At the r²SCAN with spin-orbit coupling, by independent particles and with the shift to HSE06's gap level, Sr2AgPI2 (P63/mmc) (gap: HSE06, wavelength: 589, thickness: 500) (remark: rough) shows an optical absorption coefficient at 589 nm including spin-orbit coupling of 8.12 per μm.